Computed values

ilmenite nickel titanium oxide by BEEF-vdW (remark: not the ground state) => calculated max. energy gap near E_F 1.140 eV, calculated HOMO-LUMO gap 1.140 eV
CdHg2S3 [I-4m2], neutral S interstitial, 30-atom cell by r²SCAN+D4 => calculated max. energy gap near E_F 0.331 eV, calculated HOMO-LUMO gap 0.331 eV
Rb₂CuF₅ [P4/mmm, No. 123], neutral v_Rb center, cell size N_atoms = 32 by r2SCAN => calculated max. energy gap near E_F 1.007 eV, calculated HOMO-LUMO gap 0.000 eV
BaSiP2O8 [C2/m], Sb substituting for P, 1 in 8 by PBEsol+D3(BJ) => calculated max. energy gap near E_F 3.630 eV, calculated HOMO-LUMO gap 3.630 eV
Cd2HgSTe2 [I-4m2] by r²SCAN+D4 => calculated max. energy gap near E_F 0.394 eV, calculated HOMO-LUMO gap 0.394 eV
K₄H₂ClBr [P2/m, No. 10], neutral v_H center (site 2 of 2), cell size N_atoms = 32 by HSE06 => calculated max. energy gap near E_F 2.688 eV, calculated HOMO-LUMO gap 1.085 eV, net magnetic moment of the simulation cell (spin only) 1 μB, maximum spin magnetic moment on a single atom 0.023 μB
La₂W₃O₁₂ (lanthanum(III) tungstate) [C2/c, No. 15], Cu_W center (4-fold site), 1 in every 6 substituted by BLYP (remark: doubtful) => calculated max. energy gap near E_F 1.718 eV
pyrite-type SiN₂ by HSE06 => calculated max. energy gap near E_F 6.869 eV, calculated HOMO-LUMO gap 6.869 eV